Simulation summary

Crystal & Space group & System & Theory & Result \\
\hline
Ta12Ir3Rh & Fm-3 & - & r²SCAN & formation energy -0.49 eV atom⁻¹ \\
Y5CuIn4 & P4/mmm & (1 1 0) surface, 4.9 Å slab & r²SCAN & density of states within about 0.2 eV of the Fermi energy 0.884 states/eV per atom \\
TiVW4N6 & Pm & neutral C interstitial, 24-atom cell & r2SCAN+SOC & density of states within about 0.4 eV of the Fermi energy 0.356 states/eV per atom \\
Y6BiSe5 & C2/m & (0 1 0) surface, 18.4 Å slab & r²SCAN & density of states within about 0.2 eV of the Fermi energy 0.438 states/eV per atom \\
ullmannite-type IrSbSe & P213 & (001) surface, 12.4 Å film & vdW-DF-cx & computed lowest direct band-gap energy E_dir 0.448 eV \\
SnSi3O8 & C2 & neutral O vacancy (site 1 of 4), 24-atom cell, μi = μi(pure element) & SevenNet-0+D3(BJ) (machine-learned potential) & ΔEf 5.21 eV \\
NiAs-type ScTe & - & - & OFR2 & density of states within about 0.4 eV of the Fermi energy 0.803 states/eV per atom \\
ZrSe3 & P2_1/m & Mo substituting for Zr, 1 out of 12 & rVV10 & substitutional energy 3.35 eV \\
Hf2ZrTiSe8 & C2/m & two-dimensional crystal, 1 ML & HLE17 & conduction band minimum below the vacuum level 6.58 eV \\
Ca2Pt3PdGe4 & P-4m2 & neutral Ca vacancy, 30-atom cell, μi = μi(pure element) & PET-MAD-S 1.6 (machine-learned potential) & ΔEf 3.48 eV \\
YCuS2 & P2_1/c & neutral Cu vacancy, 32-atom supercell & r²SCAN & average outward displacement of the defect's nearest neighbors 0.007 Å; greatest distance moved by any host atom 0.129 Å \\
La3Ru & Pnma & Pt substituting for Ru, 1 in 8 & r²SCAN & density of states within about 0.4 eV of the Fermi energy 1.094 states/eV per atom \\